Calculations on MgGa2/AlGaN2 (10-10) with r2SCAN meta-GGA yield an areal energy density of the interface of 1.02 J/m^2.

Calculations on crystalline Ni3Ir on amorphous HfO2 with 2 O/nm² between them with r2SCAN meta-GGA (remark: a learned potential made the glass) yield a Φm of the separated electrode of 5.591 eV and a work of adhesion Wad for rigid separation of 2.016 J/m^2.

With r2SCAN with HSE06 band edges, we obtain for LaSi2/CdTe (001) (remark: this method failed a lab check: a barrier's change between two contacts on one III–V crystal; this method failed a lab check: a barrier's change between two nitrides or other such compounds on Si or Ge) a barrier height ΦBn of 0.00 eV and a barrier height ΦBp of 1.24 eV.

With r2SCAN+rVV10, we obtain for ErMg (110) deposited on cubic La2O3 (110) a shortest film–substrate distance of 2.05 Å and an interface dipole of 2.71 eV.